Calculated properties

F at the Σ5 (001) twist grain boundary in fcc Cu, substituting on the most compressed Cu site, one solute atom per 0.64 nm² by r2SCAN meta-GGA (remark: this method missed its lab check) => solute segregation energy, referenced to a substitutional site in bulk Cu (negative values favour segregation) -0.07 eV